DFT results

compound & space group & case & functional & remark & result \\
\hline
AgCuS (copper silver sulfide) & Cmcm, no. 63 & (010) face, 10.1 Å film & DFT (LDA) & - & ionization potential 5.02 eV \\
Ga2Al3As2Sb3 & Cm, no. 8 & - & DFT (PBE) & - & harmonic mean of the directional hole effective masses 0.278 m0; Voigt–Reuss–Hill shear modulus 32.29 GPa; Hill Young's modulus EH 80.46 GPa \\
Sb2Se2Te & - & two-dimensional crystal & DFT (LDA) & - & ionization potential 5.74 eV \\
GeSiO4 & I4_1md, no. 109 & (110) face, 6.5 Å film & r²SCAN+rVV10 & - & ionization potential 8.90 eV \\
WMoGeSi3 & Amm2, no. 38 & (010) face, 9.1 Å film & WC & - & work function φ 4.38 eV \\
CdI2-type platinum(IV) selenide & - & I atom occupying a Se lattice site (I_Se), 1 in 18 & DFT (LDA) & - & mean density of states in a window of roughly ±0.4 eV centred on EF 0.318 states/eV per atom \\
In2GaAsP2 & Cc, no. 9 & (010) face, 6.2 Å film & DFT (LDA) & doubtful: it includes the strain energy of another functional's geometry & specific surface energy 0.83 J m⁻² \\
La2O3 (lanthanum sesquioxide) & C2/m, no. 12 & neutral vacant La site (Va_La), under -2.4% of biaxial strain in the (10-10) plane, 30-atom cell, O-rich & DFT (PBEsol) & doubtful: it includes the strain energy of another functional's geometry & E_form 3.75 eV \\
NbCoTe2 & P21/c & - & DFT (r2SCAN) & - & mean density of states in a window of roughly ±0.4 eV centred on EF 0.772 states/eV per atom \\
CoCu2 & - & slab cut parallel to the (001) plane, about 11 Å thick & DFT (PBEsol) & - & work function φ 4.75 eV \\
BPS2O2 & C2, no. 5 & - & DFT (PBEsol) & - & total (electronic + ionic) dielectric constant 7.2 \\
Ru2NiPt3Al6 & Cm, no. 8 & - & PET-OMat-S (machine-learned potential) & - & Voigt–Reuss–Hill shear modulus 68.16 GPa; Hill Young's modulus EH 182.1 GPa; highest zone-center phonon frequency of the computed cell 344.6 cm^-1; energy relative to the composition-weighted average of RuNi2Al3 and RuPt2Al3 in their Cmmm forms 1.926 meV atom⁻¹; ν_VRH 0.336; longitudinal wave speed cL in a polycrystal 5.227 km s⁻¹ \\